{"formula": "layered hexagonal Al0.75Sc0.25N alloyed with Zn and Si (2.08% and 2.08% of the cation sublattice, respectively), flat layers imposed", "case": "fully relaxed, single Al34Sc12SiZnN48 SQS", "xc": "HSE06 on r²SCAN+rVV10 geometries", "remark": "not checked against measurements", "relative energy with respect to the wurtzite phase [meV per formula unit]": 120.7}
{"formula": "GaN in the NaCl (B1) structure containing 8.33% calcium and 8.33% zirconium on the metal sites", "case": "fully relaxed, single Ga40Ca4Zr4N48 SQS", "xc": "LDA", "remark": "the same calculation in r2SCAN+rVV10 missed its lab check", "relative energy with respect to the wurtzite phase [meV per formula unit]": 570.4}